| Crystal | Symmetry | System | Functional | Result |
|---|---|---|---|---|
| CaMg2AsSb | P3m1 | neutral Mg vacancy (7-fold site), 45-atom cell, from the pure elements | SevenNet-0 (machine-learned potential) | defect formation energy 1.37 eV |
| (010)-oriented Ge3SSeTe surface | Cm, No. 8 | film thickness 7.9 Å | DFT-PBEsol | surface energy 0.32 J/m² |